First-principles data

Crystal; Method; Remark; Reaction energy (each species adsorbed separately) [eV]
I atom transfer from adsorbed SiI₂CH₃ to the Si-terminated C54-TiSi₂(111) surface, leaving SiICH₃*; RPBE//rev-vdW-DF2; not checked against measurements; -0.24